DFT results

r²SCAN predicts that MoNiB2 (P21/m) has a lattice constant a of 3.688 Å, a cell parameter along the b axis of 3.034 Å, a unit-cell edge length c of 6.609 Å, a crystal density of 7.977 g/cm^3, an average nearest-neighbor distance of 1.973 Å and an interaxial angle β in the conventional cell of 97.03 deg.
r²SCAN predicts that chlorine on the fluorine site (Cl_{F}) (site 2 of 3) in Ba2F5 (Ibam, no. 72) (5% Cl-doped) has a lattice constant a of 6.975 Å, a cell parameter along the b axis of 13.89 Å, a unit-cell edge length c of 5.033 Å, a ⟨dNN⟩ (dopant site, 2-fold coordination) of 1.863 Å and a relative change in mean atomic volume of 3.525 %.
r²SCAN predicts that tin on the aluminum site (Sn_{Al}) (site 6 of 6) in Al2PSb (Cm, no. 8) (1-in-18 replacement) has a lattice constant a of 13.70 Å, a cell parameter along the b axis of 4.121 Å, a unit-cell edge length c of 11.68 Å, a ⟨dNN⟩ (dopant site, 4-fold coordination) of 2.666 Å and a relative change in mean atomic volume of 0.917 %.
GGA-PBEsol gives hcp Li a lattice constant a of 3.058 Å, a unit-cell edge length c of 4.984 Å, a crystal density of 0.571 g/cm^3, an average nearest-neighbor distance of 3.054 Å and a Li–neighbour distance averaged over the 12 closest atoms of 3.056 Å. Experiment gives it a = 3.111 Å (alpha, hcp (Mg type), below 72 K) and a density of 0.544 g/cm³ (hcp, 78 K, X-ray diffraction).
r²SCAN predicts that Hf3RhAu2Al3 (P-62m) has a lattice constant a of 6.684 Å, a unit-cell edge length c of 4.092 Å, a crystal density of 11.68 g/cm^3, an average nearest-neighbor distance of 2.648 Å and a smallest interatomic separation of 2.597 Å.
r²SCAN gives Na substituting for V in orthorhombic CaVO3 (Pnma) (1 in 8) a lattice constant a of 5.399 Å, a cell parameter along the b axis of 7.596 Å, a unit-cell edge length c of 5.321 Å, a ⟨dNN⟩ (dopant site, 6-fold coordination) of 2.168 Å and a relative change in mean atomic volume of 3.240 %.
r²SCAN gives molybdenum on the iron site (Mo_{Fe}) (next to 12 Ni) in MnFe3Ni8 (F222, no. 22) (1-in-9 replacement) a lattice constant a of 4.984 Å, a cell parameter along the b axis of 7.203 Å, a unit-cell edge length c of 15.01 Å, a ⟨dNN⟩ (dopant site, 12-fold coordination) of 2.532 Å and a relative change in mean atomic volume of 0.879 %.
GGA-PBEsol gives Ti2Co (I4/mmm, no. 139) a lattice constant a of 2.953 Å, a unit-cell edge length c of 9.454 Å, a crystal density of 6.231 g/cm^3, an average nearest-neighbor distance of 2.555 Å and a smallest interatomic separation of 2.555 Å.
GGA-PBEsol gives magnesium on the manganese site (Mg_{Mn}) in MnPd2Au (P4/mmm, no. 123) (25% Mg-doped) a lattice constant a of 3.962 Å, a unit-cell edge length c of 3.832 Å, a ⟨dNN⟩ (dopant site, 12-fold coordination) of 2.787 Å and a relative change in mean atomic volume of 0.875 %.
r2SCAN+D3(BJ) predicts that tellurium on the sulfur site (Te_{S}) (site 1 of 3) in HfSn3S4Se4 (P1, no. 1) (1-in-12 replacement) has a lattice constant a of 6.513 Å, a cell parameter along the b axis of 7.244 Å, a unit-cell edge length c of 7.239 Å, a ⟨dNN⟩ (dopant site, 3-fold coordination) of 2.882 Å and a relative change in mean atomic volume of 2.093 %.
r²SCAN gives antimony on the tellurium site (Sb_{Te}) in Cd2HgSeTe2 (C2, no. 5) (1-in-8 replacement) a lattice constant a of 7.590 Å, a cell parameter along the b axis of 4.482 Å, a unit-cell edge length c of 10.38 Å, a ⟨dNN⟩ (dopant site, 4-fold coordination) of 2.844 Å and a relative change in mean atomic volume of -1.099 %.
r²SCAN gives Ti3C2O (C2/m, no. 12) a lattice constant a of 5.275 Å, a cell parameter along the b axis of 9.124 Å and a unit-cell edge length c of 5.299 Å.
r²SCAN gives S substituting for Se in Y3Se2 (P-3m1) (1 in 14) a lattice constant a of 3.911 Å, a unit-cell edge length c of 9.958 Å, a ⟨dNN⟩ (dopant site, 6-fold coordination) of 2.795 Å and a relative change in mean atomic volume of -0.621 %.
r²SCAN predicts that TaPd3 (P63/mmc) has a lattice constant a of 5.504 Å, a unit-cell edge length c of 4.640 Å, a crystal density of 13.65 g/cm^3, an average nearest-neighbor distance of 2.733 Å and a smallest interatomic separation of 2.727 Å.
r²SCAN gives yttrium on the titanium site (Y_{Ti}) (8-fold site) in Ti5Si3 (P6_3/mcm, no. 193) (1-in-20 replacement) a lattice constant a of 7.496 Å, a unit-cell edge length c of 5.194 Å, a ⟨dNN⟩ (dopant site, 8-fold coordination) of 2.740 Å and a relative change in mean atomic volume of 3.036 %.
r2SCAN+D3(BJ) predicts that Re substituting for Nb (site 1 of 2) in NbSe2 (P63/mmc) (1 in 12) has a lattice constant a of 3.463 Å, a unit-cell edge length c of 25.12 Å and a relative change in mean atomic volume of 0.218 %.
r²SCAN predicts that selenium on the tellurium site (Se_{Te}) (site 1 of 2) in La8PtAs3Te4 (R-3m, no. 166) (1-in-8 replacement) has a lattice constant a of 8.874 Å, a unit-cell edge length c of 22.18 Å, a ⟨dNN⟩ (dopant site, 6-fold coordination) of 3.213 Å and a relative change in mean atomic volume of -1.108 %.
r2SCAN+rVV10 predicts that Sn3O4 (P21/c) has a lattice constant a of 8.142 Å, a cell parameter along the b axis of 4.843 Å and a unit-cell edge length c of 5.751 Å.
r²SCAN gives Ag substituting for Co (next to 8 Fe and 4 Pt) in Fe6Co3Pt4Ni3 (Cmmm) (1 in 6) a lattice constant a of 7.429 Å, a cell parameter along the b axis of 7.349 Å, a unit-cell edge length c of 7.455 Å, a ⟨dNN⟩ (dopant site, 12-fold coordination) of 2.714 Å and a relative change in mean atomic volume of 1.427 %.
r²SCAN gives tungsten on the magnesium site (W_{Mg}) (site 1 of 2) in Mg3V2O8 (Cmce, no. 64) (1-in-6 replacement) a lattice constant a of 5.993 Å, a cell parameter along the b axis of 11.54 Å, a unit-cell edge length c of 8.389 Å, a ⟨dNN⟩ (dopant site, 6-fold coordination) of 2.011 Å and a relative change in mean atomic volume of 1.457 %.
r²SCAN predicts that CaF2 (Fm-3m, no. 225) has a lattice constant a of 5.439 Å. Measurements on it find a = 5.46 Å (fluorite, 298 K).
r²SCAN predicts that RuPdSi4 (R-3m) has a lattice constant a of 4.029 Å and a unit-cell edge length c of 19.66 Å.
r²SCAN gives CrRh5 (P-62m, no. 189) a lattice constant a of 4.654 Å, a unit-cell edge length c of 4.262 Å, a crystal density of 11.77 g/cm^3, an average nearest-neighbor distance of 2.628 Å and a smallest interatomic separation of 2.621 Å.
GGA-PBEsol gives MgMnZn6 (Amm2, no. 38) a lattice constant a of 4.074 Å, a cell parameter along the b axis of 8.286 Å, a unit-cell edge length c of 6.798 Å, a crystal density of 6.824 g/cm^3, an average nearest-neighbor distance of 2.571 Å and a smallest interatomic separation of 2.457 Å.